{"compound": "B-Ta2O5", "space_group": "C2/c", "system": "Mo on Ta's site", "method": "hybrid DFT (HSE06)", "highest stable charge state [e]": 1}
{"compound": "ZrO2 with the monoclinic P21/c structure and dual cation substitution by Al (12.5%) and W (6.25%)", "system": "stress-free, one quasi-random Zr26Al4W2O64 cell", "method": "DFT-LDA", "mean static k value at fixed strain": 20.5, "lowest principal static κ at fixed strain": 16.2, "intermediate principal value of the clamped static dielectric tensor": 20.5, "ε_max^S (static, largest principal value)": 24.6}
{"compound": "dissociation of Mo(NH2)(HF)F2* into Mo(NH2)F2* and HF* on Mo/N-terminated β-Mo2N(001)", "method": "RPBE//rev-vdW-DF2", "remark": "this method puts whole depositions too far uphill", "ΔE of reaction with adsorbates at infinite separation [eV]": -0.14}
{"compound": "underdense amorphous InGaZnO4 of density 5.53 g/cm³", "system": "O atom (bonded to 3 In; 2.90 Å from the defect) at an O vacancy (charge +2; the missing O was bonded to 3 In and 1 Ga; nearest metals Ga at 2.1 Å, In at 2.3 Å, In at 2.6 Å, In at 2.6 Å and Ga at 3.3 Å)", "method": "DFT (r2SCAN)", "remark": "not checked against measurements; a learned potential made the glass; includes a lasting rearrangement of the glass; without the cell's charged background, about 0.2 eV higher per unit of positive charge; with the core hole its sign may differ", "O 1s BE shift (initial state only) vs. mean O BE of the defect-free film [eV]": 0.22, "O 1s BE shift (initial state only, same atom, defective minus pristine) [eV]": 0.47}
{"compound": "gas-phase dissociation IrCp(OH2) → Ir(OH2) + Cp", "method": "r2SCAN-D4//ωB97X-D3(BJ)", "remark": "not checked against measurements; includes a large, rough spin-orbit shift; a ground state's spin is unsure", "dissociation energy at 0 K [eV]": 3.46}
{"compound": "gas-phase dissociative electron attachment e⁻ + (CH2SiH2)2 → C2H7Si2 (SMILES [CH]1[SiH2]C[SiH2]1) + H⁻", "system": "parent molecule: 1,3-disilacyclobutane", "method": "CCSD(T)//ωB97X-D3(BJ)", "remark": "not checked against measurements", "minimum energy thermochemically required for the reaction at 0 K [eV]": 3.46}
{"compound": "amorphous In-Ga-O with In:Ga = 1:1", "system": "In atom (with a share of the trapped electrons; neighbours O at 2.12, 2.16, 2.20 and 2.24 Å; nearest metal In at 2.87 Å; 2.98 Å from the defect) at interstitial H (charge -1; as a hydroxyl; nearest metals In at 2.7 Å, In at 2.7 Å, Ga at 2.9 Å, In at 3.0 Å and In at 3.0 Å)", "method": "r2SCAN ΔSCF", "remark": "not checked against measurements; a learned potential made the glass; metals trap two of the electrons, and in HSE06 such forms are almost never as stable as charge +1; without the cell's charged background, about 0.2 eV higher per unit of positive charge", "XPS chemical shift ΔE_b of the In 3d level relative to its mean in the defect-free film [eV]": -0.52}
{"compound": "amorphous indium gallium zinc oxide with an atomic ratio of In:Ga:Zn = 1:1:4", "system": "O atom (bonded to 1 Ga and 3 Zn at 1.81 to 2.05 Å), defect-free, quenched sample 2", "method": "r2SCAN with semicore states", "remark": "such values missed their lab check; a learned potential made the glass", "C_Q (e²qQ/h) of ¹⁷O [MHz]": -1.78}
{"compound": "reaction Al(CH3CH(CH2)CH3)(hfac)* → Al(CH3CH(CH2)CH3)* + hfac* on Al-terminated θ-CuAl2(001)", "system": "hfac: hexafluoroacetylacetonate", "method": "harmonic transition-state theory on r2SCAN+rVV10//rev-vdW-DF2", "remark": "the same calculation in rev-vdW-DF2 missed its lab check on barriers; the surface itself rearranges; the barrier may be too low, as DFT didn't follow the whole path", "log10 of the backward rate constant in site⁻¹ s⁻¹ at 300 °C and unit coverages": 5.2}
{"compound": "amorphous indium gallium zinc oxide with an atomic ratio of In:Ga:Zn = 3:2:1", "system": "Ga atom (bonded to 4 O; 2.75 Å from the defect) at interstitial H (charge -1; as H on metal; nearest metals In at 1.9 Å, In at 2.0 Å, Ga at 2.8 Å, Ga at 3.0 Å and In at 3.5 Å)", "method": "DFT (r2SCAN)", "remark": "not checked against measurements; a learned potential made the glass; the structure isn't a minimum in HSE06; usually not the lowest form at this charge; without the cell's charged background, about 0.2 eV higher per unit of positive charge; with the core hole its sign may differ", "Ga 1s BE shift (initial state only) vs. mean Ga BE of the defect-free film [eV]": 0.28, "Ga 1s BE shift (initial state only, same atom, defective minus pristine) [eV]": 0.21}
{"compound": "wurtzite beryllium oxide", "space_group": "#186", "system": "substitutional silicon impurity at the beryllium site (Si_Be), neutral, averaged over directions", "method": "PBEsol (partly with r2SCAN force constants) + T-matrix and Boltzmann transport", "remark": "the same calculation in r2SCAN missed its lab check; rough, as a distortion around the defect is nearly unstable", "phononic thermal conductivity at 300 K with 1 × 10¹⁷ defects per cubic centimeter [W/m·K]": 370, "phonon thermal conductivity at 300 K and a defect density of 1 × 10¹⁸ cm⁻³ [W/m·K]": 361, "lattice thermal conductivity at 300 K for a defect concentration of 1 × 10¹⁹ cm⁻³ [W/m·K]": 295, "lattice contribution to the thermal conductivity at 300 K with 1 × 10²⁰ defects per cm³ [W/m·K]": 123, "300 K lattice thermal conductivity at a defect density of 1E21 cm-3 [W/m·K]": 28.0}
{"compound": "amorphous Si3N4 surface with 4.3 NH2 nm⁻² and 4.3 NH nm⁻²", "system": "HfCl4 adsorbed on a full inhibitor layer of hexafluoroacetylacetone (enol) (bound by Hhfac + NH2* → C5HO2F6* + NH3; 1.7 per nm²), less one molecule per cell,, 1.16 nm² cell", "method": "r2SCAN+rVV10", "remark": "one patch of a glass that a learned potential made; the slab has a lower form", "shortest adsorbate–surface Cl–H distance (Cl of the adsorbate, H of the surface) [Å]": 2.58, "shortest adsorbate–surface Hf–N distance (Hf of the adsorbate, N of the surface) [Å]": 2.39, "h(Hf) of the precursor above the uppermost heavy atom of the unperturbed layer [Å]": -1.9, "net charge of the adsorbed molecule by Bader charge analysis [e]": -0.15}